1. monoclinic zirconia, Au on the Zr site (AuZr), charge 0, spin 1/2, about C1 symmetry, nucleus: Zr with 7 O at 2.08 to 2.18 Å, 2.08 Å from the atom with the most spin: HSE (remark: this charge is never the stable one; the isotropic part is numerically unsure by about 3 MHz; the isotropic part lacks core polarization) ⁹¹Zr principal hyperfine coupling constant of smallest magnitude 12.6 MHz, ⁹¹Zr hyperfine interaction tensor eigenvalue of second-largest magnitude 13.7 MHz, largest-magnitude principal value of the ⁹¹Zr hyperfine tensor 14.4 MHz